DFT results

When Ba4Ga [I4/m] is calculated with PBEsol, the elastic stiffness constant C33 is 33.38 GPa, the elastic stiffness constant C44 is 10.70 GPa, the VRH Poisson's ratio is 0.232, the longitudinal sound velocity v_l (polycrystalline) is 2.293 km/s, the v_t (polycrystal) is 1.354 km/s and the Debye temperature from elastic constants is 124.3 K.